r2SCAN meta-GGA gives a native O interstitial (O$_{\mathrm{i}}$) in CaCu$_6$O$_8$ in Fm$\bar{3}$m an E$_{bind}$ (single O interstitial) of -0.86 eV, a ΔV on adding one O atom of -2.8 Å3, a Δμ$_{tot}$ of the cell upon incorporation of a single O atom of -1.88 μB and a magnitude of the volume change on inserting one O atom of 2.85 Å3. r2SCAN meta-GGA gives interstitial O in MoNiP2 in P63/mmc an E$_{bind}$ (single O interstitial) of -0.36 eV, a ΔV on adding one O atom of 7.3 Å3 and a Δμ$_{tot}$ of the cell upon incorporation of a single O atom of 0.00 μB. r2SCAN meta-GGA gives an interstitial O atom (O$_{\mathrm{i}}$) in Ti$_4$Al$_3$ in P6/mmm an E$_{bind}$ (single O interstitial) of 4.00 eV, a ΔV on adding one O atom of 11.4 Å3 and a Δμ$_{tot}$ of the cell upon incorporation of a single O atom of 0.35 μB. r2SCAN meta-GGA predicts that an interstitial O atom (O$_{\mathrm{i}}$) in HfTaN in P4/nmm has an E$_{bind}$ (single O interstitial) of 3.14 eV, a ΔV on adding one O atom of 3.6 Å3 and a Δμ$_{tot}$ of the cell upon incorporation of a single O atom of 0.00 μB. r2SCAN meta-GGA predicts that an interstitial O atom (O$_{\mathrm{i}}$) in Zr$_6$TlAl in P4/mmm has an E$_{bind}$ (single O interstitial) of 5.02 eV, a ΔV on adding one O atom of 4.8 Å3 and a Δμ$_{tot}$ of the cell upon incorporation of a single O atom of 0.00 μB. r2SCAN meta-GGA predicts that an interstitial O atom (O$_{\mathrm{i}}$) in AlN has an E$_{bind}$ (single O interstitial) of -1.34 eV, a ΔV on adding one O atom of 9.4 Å3 and a Δμ$_{tot}$ of the cell upon incorporation of a single O atom of 0.00 μB. r2SCAN meta-GGA predicts that an interstitial O atom (O$_{\mathrm{i}}$) in Nb$_3$SiC in Cmcm has an E$_{bind}$ (single O interstitial) of 2.02 eV, a ΔV on adding one O atom of 7.8 Å3 and a Δμ$_{tot}$ of the cell upon incorporation of a single O atom of 0.00 μB.